First-principles data

| compound | symmetry | case | functional | remark | spin polarization P close to the Fermi level [%] | maximum atom-resolved spin moment [μ_B] |
|---|---|---|---|---|---|---|
| MgRh6Ni | C2/m | - | OFR2 | - | -8.66 | 0.563 |
| VTiMoS6 | P3m1 | - | HSE06+D3(BJ) | - | 11.36 | 1.051 |
| Y2V2O7 | Fd-3m | at 4.5 GPa | r²SCAN | - | 99.91 | 1.009 |
| YbFeIn5 | P4/mmm | - | GGA-PBEsol | not the ground state; 4f moments left out | -54.82 | 1.651 |